Simulation summary

formula	symmetry	functional	mean polar phonon frequency [1/cm]
monoclinic gadolinium pyrosilicate	P2$_{1}$/c, #14	derived from displacements and Berry phases for the dielectric response (r2SCAN)	139
GdTiMoO6	Pmc21	derived from displacements and Berry phases for the dielectric response (r2SCAN+U)	48
orthorhombic SrFe$_{2}$O$_{4}$	Pnma, #62	derived from displacements and Berry phases for the dielectric response (r2SCAN+U)	244
triclinic CaVO$_{3}$	P$\bar{1}$, #2	derived from displacements and Berry phases for the dielectric response (r2SCAN+U)	281
La2Gd2Cu2TiO10	P21/c	derived from displacements and Berry phases for the dielectric response (r2SCAN+U)	56
La4Gd4Cu4ZrTiO20	P-1	derived from displacements and Berry phases for the dielectric response (r2SCAN+U)	170
orthorhombic lanthanum vanadite	-	derived from displacements and Berry phases for the dielectric response (r2SCAN+U)	196
orthorhombic TiV$_{2}$O$_{6}$	Pnnm, #58	derived from displacements and Berry phases for the dielectric response (r2SCAN+U)	27
monoclinic Ti$_{3}$Ru$_{2}$O$_{11}$	C2/c, #15	derived from displacements and Berry phases for the dielectric response (r2SCAN)	103
Gd2W3O12	Pbcn	derived from displacements and Berry phases for the dielectric response (r2SCAN)	123
rhombohedral NaBiFeNbO$_{6}$	R3, #146	derived from displacements and Berry phases for the dielectric response (r2SCAN+U)	165
hexagonal KRuO$_{3}$	P6$_{3}$/mmc, #194	derived from displacements and Berry phases for the dielectric response (r2SCAN)	318
triclinic Fe$_{5}$NbO$_{10}$	P$\bar{1}$, #2	derived from displacements and Berry phases for the dielectric response (r2SCAN+U)	173
monoclinic La$_{2}$Gd$_{2}$Cu$_{2}$MnO$_{10}$	P2$_{1}$/c, #14	derived from displacements and Berry phases for the dielectric response (r2SCAN+U)	197
orthorhombic CdVO$_{3}$	Pnma, #62	derived from displacements and Berry phases for the dielectric response (r2SCAN+U)	182
monoclinic TiNbVO$_{6}$	P2$_{1}$, #4	derived from displacements and Berry phases for the dielectric response (r2SCAN)	115
LiNbO3-type FeScO$_{3}$	-	derived from displacements and Berry phases for the dielectric response (r2SCAN+U)	319
orthorhombic RbGdTi$_{2}$O$_{6}$	Cmc2$_{1}$, #36	derived from displacements and Berry phases for the dielectric response (r2SCAN)	191
trigonal Li$_{2}$VHO$_{2}$	P$\bar{3}$m1, #164	derived from displacements and Berry phases for the dielectric response (r2SCAN)	335
orthorhombic Gd$_{3}$ScO$_{6}$	Cmc2$_{1}$, #36	derived from displacements and Berry phases for the dielectric response (r2SCAN)	204
orthorhombic SrV$_{10}$O$_{15}$	Cmce, #64	derived from displacements and Berry phases for the dielectric response (r2SCAN+U)	66
monoclinic gadolinium oxide	C2/m, #12	derived from displacements and Berry phases for the dielectric response (r2SCAN)	129